SiO$_{2}$(101) surface (α-cristobalite) bearing 4.9 OH/nm² as single silanols, reaction O-Mo(NMe2)3* + H2O → O-Mo(NMe2)2(OH)* + HNMe2 (co-reactant's ligand exchange; following O-H* + Mo(NMe2)4 → O-Mo(NMe2)3* + HNMe2; the grafted Mo is bonded to one O of the surface), 1.63 nm² surface cell | transition-state theory on HSE06-D3(BJ)//r2SCAN+rVV10 (remark: r2SCAN+rVV10 missed its lab check on barriers; a lower path may exist; the products lie above the transition state) | decadic logarithm of the rate per available site in 1/s, from the gas phase over the barrier, at 1 Torr and 100 °C 4.1 | decadic logarithm of the rate per available site in 1/s, from the gas phase over the barrier, at 1 Torr and 200 °C 3.4 | decadic logarithm of the rate per available site in 1/s, from the gas phase over the barrier, at 1 Torr and 300 °C 3.0 | decadic logarithm of the rate per available site in 1/s, from the gas phase over the barrier, at 1 Torr and 400 °C 2.7 | log10 of the rate coefficient in s⁻¹ for crossing the barrier out of the adsorbed state at 100 °C 7.8 | log10 of the rate coefficient in s⁻¹ for crossing the barrier out of the adsorbed state at 200 °C 8.6
Si(111) with one F bonded to every outermost Si atom, etch step F2(g) → F (on a further Si) + F (on its neighbour Si and a further Si), with the surface's Si-Si parted (the first reaction of F2 near the Si-Si back bond of (*Si)2SiF2; once the site has reacted with 1 F2), 1.15 nm² surface cell | transition-state theory on RPBE//r2SCAN+rVV10 (remark: r2SCAN+rVV10 missed its lab check on barriers; a lower path may exist; an adsorbed atom starts beneath the surface; another bond may react more easily) | log10 of the rate in s⁻¹ at which a free site reacts over the barrier with the gas at 1 Torr, 25 °C -4.1 | log10 of the rate in s⁻¹ at which a free site reacts over the barrier with the gas at 1 Torr, 250 °C -0.8 | log10 of the rate in s⁻¹ at which a free site reacts over the barrier with the gas at 1 Torr, 600 °C 1.1